Calculated properties

NaCl-type YbSe by DFT-HSE06 => calculated band gap 1.3 eV; vs experiment: optical gap 1.5 eV (optical absorption)
monoclinic Ga2O3, on the r2SCAN structure by DD-r²SCANH with spin-orbit coupling => calculated band gap 5.5 eV; vs experiment: band gap 4.7 eV (β, approximate)
omeiite (OsAs2) (Pnnm), on the r2SCAN structure by r²SCAN0 => calculated band gap 2.1 eV; vs experiment: optical gap 0.9 eV (300 K, direct)
BeAl6O10 (P21/c) by r²SCAN+D4 => calculated band gap 6.5 eV